LiTaF6 (space group R-3)
functional: r2SCAN
electronic permittivity: 2.12
lowest optical vibration at Γ: 79 cm⁻¹
highest vibration at Γ, with the longitudinal shift: 703 cm⁻¹

GaZrS3 (space group P3m1, No. 156), temperature: 300
functional: Boltzmann equation in PET-MAD, on a structure that the potential relaxed and DFT didn't
mean lattice thermal conductivity at 300 K by the Boltzmann equation in a learned potential: 17.10 W/(m K)
lattice thermal conductivity in its best direction at 300 K by the Boltzmann equation in a learned potential: 25.53 W/(m K)
mean lattice thermal conductivity with one isotope of each element at 300 K by the Boltzmann equation in a learned potential: 17.95 W/(m K)
mean width of the phonons, as a share of their frequency, at 300 K by the Boltzmann equation in a learned potential: 2.2 %
share of the lattice thermal conductivity that is tunnelling between modes at 300 K by the Boltzmann equation in a learned potential: 1 %
share of the heat-carrying phonons' scattering that is by four-phonon collisions at 300 K by the Boltzmann equation in a learned potential: 8 %